| Formula | Space group | Case | Theory | Result |
|---|---|---|---|---|
| tetragonal perovskite BTO | - | (100) biaxial strain, ε = -3% | PBEsol | lowest optical phonon at the zone centre (negative if imaginary) -236.2 cm⁻¹ |
| In2GaP3 | P3m1 | on the lattice of In2GaAs3 | PET-OMAD-S (machine-learned potential) | bulk modulus 39 GPa |
| W₆PtAl | Pm3̄ | - | EAM (force field) | longitudinal speed of sound in a polycrystal 5.230 km/s; transverse speed of sound in a polycrystal 2.768 km/s; elastic Debye temperature 360.3 K |
| SnGe₃Si₂N₈ | Pm | +1.6% [010] uniaxial strain, lateral dimensions fixed | PBEsol | mean distance to the nearest neighbour 1.806 Å; shortest distance from N to its first shell of neighbours 1.710 Å; longest distance from N to its first shell of neighbours 2.013 Å |
| RuCuAl4 | Cmmm | - | r2SCAN+rVV10 | density of states within about 0.2 eV of the Fermi level 0.292 states/eV per atom |
| ZrGeTe₄ | Cmc2₁ | - | HSE06@PBE | calculated smallest direct gap 0.683 eV |
| ordered W₀.₅Mo₀.₅O₃ | Amm2 | (001) biaxial strain, ε = +3% | rev-vdW-DF2 | volume 13.1 Å³ per atom |
| Co₂Pd | P3̄m1 | (0001) biaxial strain, ε = +1.5% | PBEsol | density of states within about 0.2 eV of the Fermi level 0.840 states/eV per atom; mean Fermi velocity 3.827 10⁵ m/s; spin polarisation near the Fermi level -60.66 %; largest spin moment on one atom 1.792 μB |